First-principles data

[DFT (LDA)] Sn3Zn3Se4Te2 [P3m1]: computed E_g = 0.00 eV
[AM05] Al5LiIr6 [Cmmm], +1.5% uniaxial strain along [001]: N(E) within ~0.4 eV of E_F = 0.205 states/eV per atom